DFT results

F adsorbed on clean Rh(111), coverage 24.1 nm⁻², reaction F(g) → F(surface), 0.75 nm^2 surface supercell
functional: rev-vdW-DF2//r2SCAN+rVV10
remark: r2SCAN+rVV10 missed its lab check; a rebuilt layer, which a real surface needn't reach; r2SCAN+rVV10's magnetism here may be an artefact
coverage-averaged reaction energy, 0 → this coverage: -3.27 eV

reconstructed, F-bearing fluorinated monoclinic ZrO<sub>2</sub>(-111) surface with 6.0 HF adsorbed per nm², reaction HF(g) → HF(surface, split or whole), 1.33 nm^2 surface supercell
functional: HSE06//r2SCAN+rVV10
remark: not checked against measurements; a rebuilt layer, which a real surface needn't reach
mean energy of reaction for raising the coverage from 4.5 per nm² to this value: -0.87 eV